*CH3CH2I → *CH2CH2I + *H on Mo(110) predosed with bromine to 5.3 atoms nm⁻², slab cell with a surface area of 1.12 nm² by rev-vdW-DF2 (remark: this method missed its lab check on clean surfaces' barriers; the layer rearranges into a higher form than its reference, and a lower one may exist; any barrier to entering the layer is left out; the saddle is mainly another motion than the bond's breaking; further bonds break past the saddle) → ETS relative to the gas-phase reactant -0.57 eV